Simulation summary

Calculations on Au1 Lu1 O2 (P63/mmc, no. 194) with mBEEF yield a hole conductivity effective mass (directional harmonic mean) of 0.717 m0. Calculations on Sr2K2AsPO8 (Amm2) with M11-L (remark: doubtful) yield a hole conductivity effective mass (directional harmonic mean) of 7.801 m0. Calculations on Cd1 Cs1 Na1 Te2 (I-4m2, no. 119) with r2SCAN+D3(BJ) yield a hole conductivity effective mass (directional harmonic mean) of 0.487 m0. With PBEsol, we obtain for CsNaZnS2 (C2/c) a hole conductivity effective mass (directional harmonic mean) of 0.786 m0. With BEEF-vdW, we obtain for Mo2 S1 Te5 W1 (Cm, no. 8) a hole conductivity effective mass (directional harmonic mean) of 1.639 m0. With PBEsol, we obtain for Al2 Mg1 O6 Si1 (R-3, no. 148) a hole conductivity effective mass (directional harmonic mean) of 1.935 m0, a GH of 135.2 GPa, a VRH Young's modulus of 330.0 GPa, a second-order elastic constant C11 of 415.6 GPa and a second-order elastic constant C12 of 113.0 GPa. With rev-vdW-DF2, we obtain for Ba2 Br6 K1 Tl1 (R3, no. 146) a hole conductivity effective mass (directional harmonic mean) of 7.418 m0, a GH of 3.17 GPa, a VRH Young's modulus of 8.85 GPa, a second-order elastic constant C11 of 24.45 GPa and a second-order elastic constant C12 of 17.26 GPa. Calculations on As1 Au1 Si1 (R3m, no. 160) with optB88-vdW yield a hole conductivity effective mass (directional harmonic mean) of 0.265 m0, a GH of 31.15 GPa, a VRH Young's modulus of 80.30 GPa, a second-order elastic constant C11 of 98.75 GPa and a second-order elastic constant C12 of 20.78 GPa.